{"compound": "Si(110) surface with all other surface sites capped by H", "system": "reaction Ga(CH3)3(g) → Ga(CH3)2* + CH3* (dissociative adsorption) at two bonded surface atoms (bare Si and bare Si), 1.25 nm² supercell", "method": "r²SCAN+rVV10", "remark": "not checked against measurements", "adsorption energy before reaction (negative if bound) [eV]": -0.73, "reaction energy (from the separated reactants to the product) [eV]": -2.88}
{"compound": "bare Pt(111)", "system": "reaction Ru(dmbd)(CO)3 → Ru(dmbd)(CO)2* + CO* (Ru(dmbd)(CO)3 = tricarbonyl(2,3-dimethylbutadiene)ruthenium), 1.07 nm² cell", "method": "r²SCAN+rVV10", "remark": "its electronic state is in doubt", "Bader charge of the reacting Ru atom at the transition state [e]": 0.76, "Bader charge of the reacting C atom at the transition state [e]": 1.04}